DFT results

Task: estimate the rev-vdW-DF2 result for Rh(CH3)(PF3)2 adsorbed on Rh(100) (remark: a bond is so stretched that an adsorbate may be little more than its pieces).
Answer: shortest adsorbate-surface Rh-Rh bond length 2.54 Å, shortest C-Rh distance (adsorbate C, surface Rh) 2.10 Å, shortest P-Rh distance (adsorbate P, surface Rh) 2.17 Å, Rh–C bond length in the adsorbate 2.32 Å, Rh–H bond length in the adsorbate 1.87 Å and C–H bond length in the adsorbate 1.17 Å